compound & space group & functional & extraction voltage of the most weakly bound Na atom [V] & effective volume of the most weakly bound Na atom [Å³] & sodium binding energy (weakest-bound atom) [eV] & M$_{tot}$(cell with one Na atom removed) − M$_{tot}$(pristine cell) [μB] & onset potential for sodium extraction [V] \\
\hline
Na$_{2}$RbPO$_{4}$ & No. 121 & r2SCAN & 4.41 & -7.5 & 4.41 & 1 & 4.41 \\
Cd$_{3}$Na$_{14}$Sb$_{4}$O$_{20}$ & No. 1 & r2SCAN & 1.79 & 11.4 & 1.79 & 1 & 1.79 \\